LDA predicts that VNbWRu3 in P4mm (remark: doubtful: it includes the strain energy of another functional's geometry) has a ΔH_f of -0.07 eV per atom.